Calculated properties

When Co on Ni's site in NiSi in Pnma is calculated with r²SCAN (remark: not checked against measurements), the formation energy relative to that of Co's most stable site (extreme Ni-rich limit, where a native defect costs no energy) is 0.00 eV, the formation energy relative to that of Co's most stable site (extreme Si-rich limit, where a native defect costs no energy) is 0.00 eV and the formation energy relative to that of Co's most stable site (chemical potentials midway between their two extremes) is 0.00 eV. We ran a collision-limit estimate on ωB97M-V//PBE0-D3(BJ) with Lindemann falloff on the gas-phase reaction Ir(EtCp)(chd) → Ir(chd) + EtCp (chd: 1,3-cyclohexadiene) (remark: not checked against measurements) and found that its log10 of an upper bound on the rate constant in s⁻¹ (300 °C, in 100 Pa of N2) is -27.1. We ran PBE0-D3(BJ)//ωB97X-D3(BJ) on the gas-phase dissociative ionization e⁻ + Ru(MeCp)(dmpd) → Ru(dmpd) + MeCp⁺ + 2 e⁻ (dmpd: 2,4-dimethylpentadienyl) (remark: not checked against measurements; a ground state's spin is unsure) and found that its thermochemical threshold energy at 0 K is 13.12 eV. We ran r²SCAN on r²SCAN+rVV10 geometries on a C atom (in C8H12HfNO2; bonded to H and 2 O) of the adsorbed product of the step O-Hf(C5H5)(NMe2)2* + HCOOH → O-Hf(C5H5)(NMe2)(O2CH)* + HNMe2 (earlier: HfCp(NMe2)3 binds at O-H and loses NMe2 as HNMe2) on α-cristobalite SiO₂(101) slab with single (Q3) silanols at a coverage of 4.9 nm⁻² (θ = 0.61 nm⁻²) (remark: the product may have lower forms) and found that its Bader charge of C (ground state) is 1.64 e.